First-principles data

[dielectric-dependent range-separated hybrid r²SCAN] Nb on B's site in free-standing monolayer h-BN (remark: the conduction band edge is a weakly bound state; such values missed their lab check): transition level below conduction band (+2/+1) = 8.00 eV, transition level below conduction band (+1/0) = 4.72 eV, transition level below conduction band (0/-1) = 1.84 eV
[DFT-r2SCAN] Ti at the coincidence-site interface joining Cu(001) to TiN(001), most stable site, one solute atom per 0.83 nm², matched at 13:9 surface cells, rotated by 33.7°, TiN strained by 1.5% and 1.5% (remark: an idealized interface, with no sites tried inside the TiN): shortest Ti-N distance from the solute = 1.99 Å, shortest Ti-Cu distance from the solute = 2.49 Å, Bader charge of the Ti solute = 1.42 e, Hirshfeld magnetic moment of the Ti solute = 0.00 μB, Voronoi volume of the Ti solute = 13.2 Å³
[ωB97X-D3(BJ)] gaseous Ta(NMe2)3, name: tris(dimethylamido)tantalum: Hirshfeld charge on the Ta atom = 0.28 e, Hirshfeld charge on each dimethylamido ligand = -0.09 e
[PBEsol on HSE06 geometries] m-phase HfO2(001) on an amorphous SiO2 layer, O vacancy with added 2 H (charge 0; 1.2 Å into the monoclinic HfO2 from the interface; nearest its centre are H at 0.8 Å, H at 1.1 Å and Hf at 1.8 Å) in a stack (remark: atoms' shifts narrowly missed their lab check; one small model of the interface): initial-state O 1s binding-energy shift caused by the defect (one atom 3.5 Å from the defect's centre) = 0.01 eV, initial-state Hf 4f binding-energy shift caused by the defect (one atom 3.7 Å from the defect's centre) = 0.06 eV, initial-state O 1s binding-energy shift caused by the defect (mean over 2 atoms 3.7 Å from the defect's centre) = -0.11 eV, initial-state Hf 4f binding-energy shift caused by the defect (one atom 4.0 Å from the defect's centre) = 0.00 eV, initial-state O 1s binding-energy shift caused by the defect (one atom 4.0 Å from the defect's centre) = 0.02 eV
[RPBE//rev-vdW-DF2] AlH(acac) adsorbed on Al/Co-terminated CoAl(110), acac: acetylacetonate (remark: the same calculation in rev-vdW-DF2 missed its lab check): formation energy (against Al(s), CH4(g), H2O(g) and H2(g)) = 3.16 eV
[RPBE//rev-vdW-DF2] RuO4 adsorbed on Al-terminated RuAl(100) precovered with 2.8 CH3CH(CH2)CH3 per nm², 1.07 nm² cell (remark: the same calculation in rev-vdW-DF2 missed its lab check on clean surfaces; the surface itself rearranges; the layer rearranges into a higher form than its reference, and a lower one may exist): adsorption energy (negative if bound) = -5.23 eV, change in adsorption energy from the clean surface (positive if weaker) = 1.01 eV
[B2GP-PLYP-D3(BJ)//ωB97X-D3(BJ)] gas-phase dissociative electron attachment e⁻ + AlH2Et → AlHEt⁻ + H (remark: not checked against measurements): thermochemical threshold energy at 0 K = 2.63 eV
[r²SCAN+rVV10] amorphous hydrogenated silicon carbide (a-SiC:H) containing 42 at.% hydrogen (Si40C44H60 model), reaction Si-Si + H2O → Si-OH + H-Si of one molecule with one Si-Si bond, at one 2.49 Å bond picked for a low product, with the attacked Si bonded to 1 H, 2 C and 1 Si, and the leaving Si to 3 C and 1 Si at angles of 98°, 107° and 135° to the bond, at the transition state (remark: the glass is a bond-switching model): Bader charge of the attacked Si = 2.35 e, Bader charge of the leaving Si = 1.65 e, Bader charge of the molecule's O = -1.31 e, Bader charge of the transferred H = 0.63 e
[RPBE//PBE0-D3(BJ)] gas-phase reaction Ni(tmeda)Cl2 → NiCl2 + tmeda, tmeda: tetramethylethylenediamine (remark: not checked against measurements): reaction enthalpy at 298 K = 112.2 kJ/mol
[rev-vdW-DF2] bare monoclinic ZrO2(-111), ordered monolayer of the phosphonic acid C18H39O3P (R-PO(OH)2 → RPO3H* + H*, R = octadecyl, H* on a surface anion), 4.51 molecules per nm², 2 per cell (remark: not checked against measurements; a proton has passed between the heads, so the equation gives their average form): reaction energy per molecule (from the uncoated surface and the gas, negative if favourable) = -3.92 eV, reaction energy per area (from the uncoated surface and the gas, negative if favourable) = -17.7 eV/nm²
[rev-vdW-DF2//r²SCAN+rVV10] amorphous Al2O3 with 7.2×10¹⁴ OH/cm², reaction [C4H9O3P]H* + MoOCl4 → [C4H9O3P]MoOCl3* + HCl at a full inhibitor layer of butylphosphonic acid (bound by BuPO3H2 + OH* → PC4H10O3* + H2O; 5.4 per nm²), 1.11 nm² cell (remark: not checked against measurements; from a constrained structure, not a true saddle; one patch of a glass that a learned potential made; the reference layer relaxed to a lower form; the slab has a lower form; the true top may be higher): transition-state energy (relative to the separated reactants) = 0.96 eV, activation barrier (from the adsorbed state) = 1.40 eV
[PBEsol at r²SCAN's lattice] wurtzite GaN in P63mc, Si on Ga's site, charge +1, C3v symmetry: mean distance from Si to 4 N neighbours (for the defect's Si) = 1.790 Å
[r²SCAN ΔSCF on r²SCAN+rVV10 geometries] clean NiAl(110), surface Ni atom (bonded to 6 Al and 4 Ni, and to Ti of the adsorbate; 0.3 Å below the adsorbate-free surface's top heavy atom) beside intact adsorbed Ti(OMe)4, coverage 1.08 per nm² (remark: its lab check passed, but had no case like this): core-level Ni 2p3/2 binding energy (from the Fermi level, calibrated to one measured line) = 853.39 eV, core-level Ni 2p3/2 binding-energy shift (relative to the substrate's own line) = 0.52 eV, initial-state part of the Ni 2p3/2 shift (relative to the substrate's own line) = 0.48 eV, final-state (screening) part of the Ni 2p3/2 shift (relative to the substrate's own line) = 0.04 eV
[B3LYP-D4/C-PCM with no outer waters] aqueous species Ni(C2H2N3)(H2O)5⁺, octahedral, triplet, ligand bound by 1 ring N; ligand, in any protonation state: 1,2,3-triazole: O-H bond length of the most positive H = 0.971 Å, zero-point energy = 454.7 kJ/mol, coordination number of Ni = 6
[r²SCAN ΔSCF] α-quartz SiO2 in P3221, interstitial Li, charge +1, atom: Si with 4 O at 1.59 to 1.64 Å and 1 Li at 2.55 Å, 2.6 Å from the defect (remark: such values missed their lab check; the frozen core may make Si's shifts 10 to 20% too large): core-level Si 2p binding-energy shift (relative to the perfect crystal) = 1.21 eV, initial-state part of the Si 2p shift (relative to the perfect crystal) = 1.24 eV, final-state (screening) part of the Si 2p shift (relative to the perfect crystal) = -0.03 eV
[HSE06 on r²SCAN+rVV10 geometries] anion-doped polar o-ZrO2 with 3.12% of the anion sites occupied by N and 1.56% of the O sites vacant as charge compensation, (111) film at +2% biaxial strain, Zr32O61N2 cell (remark: not checked against measurements): calculated band gap (counting any defect levels) = 4.6 eV
[PBEsol + transition-state theory with r²SCAN vibrations] aluminum vacancy on the (100)-oriented surface of C2/m-structured CuAl terminated by both Al and Cu atoms, ideal cut, lowest-energy termination, cell with β = 125° (remark: the same calculation in r2SCAN missed its lab check on pure metals' adatoms; its lowest form is Al vacancy plus Cu vacancy plus Cu adatom; this ideal face wouldn't be stable in equilibrium): log10 of the defect's own diffusion coefficient in cm²/s at 300 °C (along [0-10]) = -9.9, log10 of the surface mass-transport diffusivity δD in cm³/s at 100 °C (along [0-10], stoichiometric crystal) = -31.2, log10 of the surface mass-transport diffusivity δD in cm³/s at 300 °C (along [0-10], stoichiometric crystal) = -23.6, log10 of the surface mass-transport diffusivity δD in cm³/s at 400 °C (along [0-10], stoichiometric crystal) = -21.5
[transition-state theory on r²SCAN+rVV10] bare W(110), reaction HfCp(NMe2)3 → Hf(C5H5)(NMe2)2* + NMe2* (HfCp(NMe2)3 = (cyclopentadienyl)tris(dimethylamido)hafnium) at a full inhibitor layer of methanethiol (bound by MeSH → CH3S* + ½ H2; 8.1 per nm²), less one molecule per cell,, 1.48 nm² cell, gas at 10 Pa (remark: not checked against measurements; from a constrained structure, not a true saddle; the final products' energy is unknown; the reference layer relaxed to a lower form; with estimated vibrations): log10 of the net rate per site in s⁻¹, ignoring competing reactions (150 °C) = -58.9, log10 of the net rate per site in s⁻¹, ignoring competing reactions (250 °C) = -49.0, log10 of the net rate per site in s⁻¹, ignoring competing reactions (350 °C) = -42.3
[r²SCAN-D4/SMD//B3LYP-D4] the aqueous cleavage of the Si-O bond of Si(CH3)3-OSi(OH)3 (a cluster model of a silylated oxide or low-k film) by HF2⁻ with NH4⁺, 3 further explicit waters, etchant at 1 mol/L, its parts already together, direct path with no adduct (remark: this method missed its lab check): Gibbs energy barrier at 25 °C (largest rise from the reactants or any minimum reached first) = 77.7 kJ/mol, log10 of the Eyring rate per bond in s⁻¹ (25 °C, 1 mol/L of preassociated etchant) = -0.8
[PW6B95-D3(BJ)//ωB97X-D3(BJ)] intermediate in the gas-phase ligand-exchange reaction SiF4 + AlH(CH3)2 → SiHF3 + Al(CH3)2F, singlet, with both the old and the new bonds (remark: not checked against measurements): enthalpy at 298 K relative to the separated reactants = -28.6 kJ/mol
[RPBE-D3//r²SCAN+rVV10] SiH2Cl2(ads) on Si0.5Ge0.5(100)-(2×1)-H, with two H per dimer, one on each atom, coverage 0.82 per nm², intact (remark: not checked against measurements; one random arrangement of the alloy): adsorption energy (negative if bound) = -0.30 eV
[DFT-r2SCAN] a Si dangling bond (backed by three N) with B in place of the Si near the interface of SiO2 on Si3N4, 6.8 Å into the amorphous Si3N4 from interface 1 (remark: one site in one model; the same calculation in HSE06 missed its lab check): transition level above valence band of amorphous Si3N4 (0/-2) = 2.34 eV
[detailed balance with unit sticking on rev-vdW-DF2] CH3NCH2/t-WSi2(112) (Si-terminated) (remark: this method missed its lab check on binding energies; the surface itself rearranges): log10 of the desorption rate constant in s⁻¹ (200 °C) = 0.4, log10 of the desorption rate constant in s⁻¹ (300 °C) = 3.4, log10 of the desorption rate constant in s⁻¹ (400 °C) = 5.5
[optB88-vdW//rev-vdW-DF2] ligand loss from adsorbed Ru(cyclo[CCHCHCHCHCH])(chd) to give Ru(chd)* and cyclo[CCHCHCHCHCH]* on Ru(0001), chd: 1,3-cyclohexadiene (remark: this method puts whole depositions too far uphill): reaction energy (each species adsorbed separately) = 0.27 eV